Computed values

Formula  Symmetry  Case  Theory  Remark  Result
NbTaSc2O8  Immm  -  GW (G0W0@HSE06)  -  calculated band gap 4.2 eV
Ga2AgAsSe2  F222  -  r2SCAN  -  shear modulus (Hill average) 23.87 GPa; Young's modulus (Hill average) 63.56 GPa; Poisson's ratio (Hill average) 0.331; longitudinal speed of sound in a polycrystal 4.161 km/s; transverse speed of sound in a polycrystal 2.090 km/s; elastic Debye temperature 240.9 K
RhSrGe3  I4mm  neutral Ge vacancy (V_Ge) (4-fold site), 25-atom supercell  r2SCAN  -  density of states within about 0.4 eV of the Fermi level 0.409 states/eV per atom
In3Y2LaTe6  C2/m  Bi atom occupying a Te lattice site (Bi_Te) (site 2 of 2), 1 of 18 replaced  HSE06  -  calculated widest gap near the Fermi level 0.293 eV; calculated gap between filled and empty levels 0.000 eV
CrSc2C2  C2/m  (001)-oriented surface, 22.0 Å thick layer  LDA  -  density of states within about 0.2 eV of the Fermi level 0.646 states/eV per atom
Ge11Si  P31m  neutral interstitial Li (Li_i), supercell size: 72 atoms, chemical potential limit: Ge-rich  MS0  doubtful: it includes the strain energy of another functional's geometry  formation energy 0.3 eV
LaAsS  Pnma  Te substituting for S, 1 in 8  HSE06  -  calculated gap between filled and empty levels 0.065 eV
VTe2H  R3m  nanosheet, 3-layer-thick film  HISS  -  ionization energy 5.3 eV
Ag2Au6Mn  C2/m  (100)-oriented surface, 8.6 Å thick layer  HSE06  -  magnetic moment 0.5 μB per atom
ScCuZrSe4  Imma  Cd substituting for Sc, 1 in 4  r2SCAN+D3(BJ)-ATM  -  substitution energy 4.2 eV
L12 Ni3Ge  Pm-3m  -  MACE-MPA-0 (machine-learned potential)  -  longitudinal speed of sound in a polycrystal 5.771 km/s; transverse speed of sound in a polycrystal 3.050 km/s; elastic Debye temperature 450.6 K
Ag6Pd3Mn2  C2/m  -  PBEsol  -  density 10.44 g/cm³; mean distance to the nearest neighbour 2.766 Å; lattice constant a 8.823 Å; lattice constant b 3.964 Å; lattice constant c 10.20 Å; β of the conventional cell 106.1 °
Hf6C5O  C2/m  (010)-oriented surface, 4.9 Å thick layer  r2SCAN  -  surface energy 4.4 J/m²
Pb3Sn3S2Se4  P-3m1  -  PBEsol  -  volume 26 Å³ per atom
Zn3NiSc  Pm-3m  neutral Zn antisite on the Ni site (Zn_Ni), 30-atom supercell  HSE06  -  density of states within about 0.4 eV of the Fermi level 0.357 states/eV per atom
Ca2YAl9  R-3m  neutral Al vacancy (site 3 of 3), 48-atom cell, from the pure elements  PBEsol  doubtful  formation energy 1.1 eV
KTlCl2  R3m  (11-20) surface, 4.3 Å film  r2SCAN+SOC  -  electron affinity 1.7 eV
GeBi4Te7  P-3m1  Mo substituting for Ge, 1 in 4  PBEsol  doubtful: it includes the strain energy of another functional's geometry  substitution energy 2.1 eV
Al5NiCo4  P4/mmm  (110)-oriented surface, 6.0 Å thick layer  SG4  -  density of states within about 0.2 eV of the Fermi level 0.724 states/eV per atom
Ga4In3P5As2  Cm  neutral P antisite on the As site (P_As) (next to 1 Ga and 3 In), 42-atom supercell  MS1  -  calculated widest gap near the Fermi level 0.823 eV; calculated gap between filled and empty levels 0.823 eV
MnCrSb2O8  Cmmm  (010)-oriented surface, 9.9 Å thick layer  HSE12s  not the ground state  largest spin moment on one atom 3.595 μB
perovskite VGdO3  -  (001)-oriented surface, 10.5 Å thick layer  PET-OMat-S (machine-learned potential)  not the ground state  surface energy 1.3 J/m²
chromium tetraphosphide (CrP4)  -  slab model of the (001) surface, thickness ≈ 11 Å  PBEsol  -  work function 5.2 eV
NbTi2Ge6  C222  (001)-oriented surface, 13.5 Å thick layer  PBEsol  -  surface energy 1.8 J/m²
Hf4Ti2Al3C3  C2/c  -  TPSS  -  density of states within about 0.4 eV of the Fermi level 0.372 states/eV per atom
Zr8Sc  I4/mmm  (001)-oriented surface, 8.8 Å thick layer  r2SCAN+SOC  -  calculated band gap 0.0 eV
La2Sr  P-3m1  (10-10)-oriented surface, 6.6 Å thick layer  SevenNet-0 (machine-learned potential)  -  surface energy 0.2 J/m²
Hf2SrBa3Se8  Pm  -  PBEsol  -  volume 31 Å³ per atom
Sn3Cu11LiY6Ge9  P2  -  vdW-DF2  -  density of states within about 0.4 eV of the Fermi level 0.331 states/eV per atom
Ga2ZnPt2  P4/mbm  (100)-oriented surface, 13.9 Å thick layer  optPBE-vdW  -  work function 5.0 eV
Al3Zr2  Fdd2  W atom occupying a Zr lattice site (W_Zr), 1 of 12 replaced  r2SCAN-L  -  density of states within about 0.4 eV of the Fermi level 0.471 states/eV per atom
MoAl5  R-3c  Fe substituting for Al (next to 9 Al and 3 Mo), 3.33% Fe  HSE06  -  density of states within about 0.4 eV of the Fermi level 0.150 states/eV per atom; spin polarisation near the Fermi level -5.02 %; net spin moment of the cell 2.926 μB; largest spin moment on one atom 2.855 μB